Simulation summary

- polar orthorhombic HfO2 (space group 29) with cation-site Sc at 6.25% and compensating O vacancies on 1.56% of the O sublattice, clamped to the polar phase's (001) plane at -1% biaxial strain, in its own lowest orientation, one quasi-random Hf30Sc2O63 cell: r2SCAN+rVV10 (remark: not checked against measurements) shortest edge of the pseudocubic cell 4.969 Å, middle edge of the pseudocubic cell 5.088 Å, longest edge of the pseudocubic cell 5.172 Å
- antipolar orthorhombic (Pbca) Hf0.5Zr0.5O2 with Sr on 6.25% of the cation sites and compensating vacancies on 3.12% of the O sites, clamped to the polar phase's (111) plane at -2% biaxial strain, in its own lowest orientation, one quasi-random Hf15Zr15Sr2O62 cell: r²SCAN (remark: not checked against measurements) shortest edge of the pseudocubic cell 5.009 Å, middle edge of the pseudocubic cell 5.107 Å, longest edge of the pseudocubic cell 5.248 Å
- Sn-doped monoclinic HfO2 (P21/c) with 6.25% of cation sites substituted, clamped to the polar phase's (001) plane at 0% biaxial strain, in its own lowest orientation, one quasi-random Hf30Sn2O64 cell: PBEsol (remark: not checked against measurements) shortest edge of the pseudocubic cell 5.017 Å, middle edge of the pseudocubic cell 5.234 Å, longest edge of the pseudocubic cell 5.259 Å
- ZrO2 + 3.12 at.% Be (cation basis), orthorhombic Pbca, antipolar, with 1.56% of O sites empty to balance the dopant charge, clamped to the polar phase's (111) plane at -2% biaxial strain, in its own lowest orientation, one quasi-random Zr31BeO63 cell: LDA (remark: not checked against measurements) shortest edge of the pseudocubic cell 4.965 Å, middle edge of the pseudocubic cell 5.009 Å, longest edge of the pseudocubic cell 5.170 Å
- Hf0.5Zr0.5O2 with the monoclinic P21/c structure and dual cation substitution by Ga (9.38%) and P (9.38%), stress-free, one quasi-random Hf13Zr13Ga3P3O64 cell: HSE06 (remark: not checked against measurements) shortest edge of the pseudocubic cell 5.090 Å, middle edge of the pseudocubic cell 5.208 Å, longest edge of the pseudocubic cell 5.368 Å
- polar orthorhombic HfO2 (space group 29) with cation-site Y at 6.25% and compensating O vacancies on 1.56% of the O sublattice, clamped to the polar phase's (111) plane at +1% biaxial strain, in its own lowest orientation, one quasi-random Hf30Y2O63 cell: r²SCAN (remark: not checked against measurements) shortest edge of the pseudocubic cell 5.068 Å, middle edge of the pseudocubic cell 5.109 Å, longest edge of the pseudocubic cell 5.280 Å
- monoclinic (P21/c) HfO2 with Al on 3.12% and Y on 3.12% of cation sites and compensating vacancies on 1.56% of O sites, stress-free, one quasi-random Hf30AlYO63 cell: PBEsol (remark: not checked against measurements) shortest edge of the pseudocubic cell 5.107 Å, middle edge of the pseudocubic cell 5.171 Å, longest edge of the pseudocubic cell 5.262 Å
- monoclinic (P21/c) Hf0.5Zr0.5O2 with Se on 1.56% of the anion sites, stress-free, one quasi-random Hf16Zr16O63Se cell: r²SCAN (remark: not checked against measurements) shortest edge of the pseudocubic cell 5.145 Å, middle edge of the pseudocubic cell 5.248 Å, longest edge of the pseudocubic cell 5.282 Å
- antipolar orthorhombic (Pbca) HfO2 co-doped with 3.12 cat.% Mg and 6.25 cat.% Nb, stress-free, one quasi-random Hf29Nb2MgO64 cell: r2SCAN+rVV10 (remark: not checked against measurements) shortest edge of the pseudocubic cell 4.978 Å, middle edge of the pseudocubic cell 5.039 Å, longest edge of the pseudocubic cell 5.209 Å
- ZrO2 + 12.5 at.% Al (cation basis), orthorhombic Pbca, antipolar, with 3.12% of O sites empty to balance the dopant charge, clamped to the polar phase's (111) plane at 0% biaxial strain, in its own lowest orientation, one quasi-random Zr28Al4O62 cell: PBEsol (remark: not checked against measurements) shortest edge of the pseudocubic cell 4.997 Å, middle edge of the pseudocubic cell 5.059 Å, longest edge of the pseudocubic cell 5.178 Å
- (Sr, Mo)-codoped t-HfO2 (P42/nmc) with dopants on 6.25% and 6.25% of cation sites, respectively, stress-free, one quasi-random Hf28Sr2Mo2O64 cell: r2SCAN+rVV10 (remark: not checked against measurements; the tetragonal cell is distorted, and is tetragonal only on average) shortest edge of the pseudocubic cell 5.092 Å, middle edge of the pseudocubic cell 5.123 Å, longest edge of the pseudocubic cell 5.175 Å
- polar orthorhombic (Pca21) HfO2 with Ca on 6.25% of the cation sites and compensating vacancies on 3.12% of the O sites, clamped to the polar phase's (111) plane at +2% biaxial strain, in its own lowest orientation, one quasi-random Hf30Ca2O62 cell: r²SCAN (remark: not checked against measurements) shortest edge of the pseudocubic cell 5.077 Å, middle edge of the pseudocubic cell 5.131 Å, longest edge of the pseudocubic cell 5.297 Å
- HfO2 + 12.5 at.% La (cation basis), orthorhombic Pbca, antipolar, with 3.12% of O sites empty to balance the dopant charge, clamped to the polar phase's (001) plane at -2% biaxial strain, in its own lowest orientation, one quasi-random Hf28La4O62 cell: r2SCAN+rVV10 (remark: not checked against measurements) shortest edge of the pseudocubic cell 4.992 Å, middle edge of the pseudocubic cell 5.163 Å, longest edge of the pseudocubic cell 5.297 Å
- antipolar orthorhombic (Pbca) ZrO2 co-doped with 6.25 cat.% Si and 6.25 cat.% Ce, stress-free, one quasi-random Zr28Si2Ce2O64 cell: r2SCAN+rVV10 (remark: not checked against measurements) shortest edge of the pseudocubic cell 5.050 Å, middle edge of the pseudocubic cell 5.110 Å, longest edge of the pseudocubic cell 5.258 Å
- monoclinic (P21/c) ZrO2 with Sc on 12.5% of the cation sites and Mo on 6.25% of the cation sites, stress-free, one quasi-random Zr26Sc4Mo2O64 cell: HSE06 (remark: not checked against measurements) shortest edge of the pseudocubic cell 5.127 Å, middle edge of the pseudocubic cell 5.175 Å, longest edge of the pseudocubic cell 5.312 Å
- scandium and hydrogen co-doped monoclinic Hf0.5Zr0.5O2 (P21/c) with cation-site and anion-site dopant fractions of 6.25% and 3.12% respectively, stress-free, one quasi-random Hf15Zr15Sc2O62H2 cell: PBEsol (remark: not checked against measurements) shortest edge of the pseudocubic cell 5.116 Å, middle edge of the pseudocubic cell 5.178 Å, longest edge of the pseudocubic cell 5.283 Å
- ZrO2 with the monoclinic P21/c structure and dual cation substitution by La (12.5%) and W (6.25%), stress-free, one quasi-random Zr26La4W2O64 cell: PBEsol (remark: not checked against measurements; the monoclinic phase is strongly distorted) shortest edge of the pseudocubic cell 5.179 Å, middle edge of the pseudocubic cell 5.215 Å, longest edge of the pseudocubic cell 5.444 Å
- tetragonal (P42/nmc) Hf0.5Zr0.5O2 with Si on 3.12% of the cation sites and Ce on 3.12% of the cation sites, stress-free, one quasi-random Hf15Zr15SiCeO64 cell: HSE06 (remark: not checked against measurements; the tetragonal cell is distorted, and is tetragonal only on average) shortest edge of the pseudocubic cell 5.076 Å, middle edge of the pseudocubic cell 5.092 Å, longest edge of the pseudocubic cell 5.226 Å
- antipolar orthorhombic (Pbca) HfO2 co-doped with 3.12 cat.% Ca and 6.25 cat.% Ta, stress-free, one quasi-random Hf29Ta2CaO64 cell: r²SCAN (remark: not checked against measurements) shortest edge of the pseudocubic cell 5.006 Å, middle edge of the pseudocubic cell 5.065 Å, longest edge of the pseudocubic cell 5.229 Å
- ZrO2 + 6.25 at.% Er (cation basis), orthorhombic Pbca, antipolar, with 1.56% of O sites empty to balance the dopant charge, clamped to the polar phase's (111) plane at 0% biaxial strain, in its own lowest orientation, one quasi-random Zr30Er2O63 cell: r2SCAN+rVV10 (remark: not checked against measurements) shortest edge of the pseudocubic cell 5.053 Å, middle edge of the pseudocubic cell 5.114 Å, longest edge of the pseudocubic cell 5.270 Å
- polar orthorhombic (Pca21) Hf0.5Zr0.5O2 with Be on 3.12% of the cation sites and compensating vacancies on 1.56% of the O sites, clamped to the polar phase's (111) plane at 0% biaxial strain, in its own lowest orientation, one quasi-random Zr16Hf15BeO63 cell: r²SCAN (remark: not checked against measurements) shortest edge of the pseudocubic cell 5.056 Å, middle edge of the pseudocubic cell 5.091 Å, longest edge of the pseudocubic cell 5.261 Å
- monoclinic (P21/c) HfO2 with Y on 12.5% of the cation sites and Mo on 6.25% of the cation sites, stress-free, one quasi-random Hf26Y4Mo2O64 cell: HSE06 (remark: not checked against measurements) shortest edge of the pseudocubic cell 5.157 Å, middle edge of the pseudocubic cell 5.192 Å, longest edge of the pseudocubic cell 5.339 Å
- polar o-phase (Pca21) ZrO2 containing uncompensated O vacancies at a site concentration of 1.56%, clamped to the polar phase's (001) plane at +2% biaxial strain, in its own lowest orientation, Zr32O63 cell: r²SCAN (remark: not checked against measurements) shortest edge of the pseudocubic cell 5.013 Å, middle edge of the pseudocubic cell 5.174 Å, longest edge of the pseudocubic cell 5.390 Å
- tetragonal (P42/nmc) HfO2 with Al on 6.25% of the cation sites, Gd on 6.25% of the cation sites and compensating vacancies on 3.12% of the O sites, stress-free, one quasi-random Hf28Al2Gd2O62 cell: LDA (remark: not checked against measurements; the tetragonal cell is distorted, and is tetragonal only on average) shortest edge of the pseudocubic cell 5.034 Å, middle edge of the pseudocubic cell 5.038 Å, longest edge of the pseudocubic cell 5.089 Å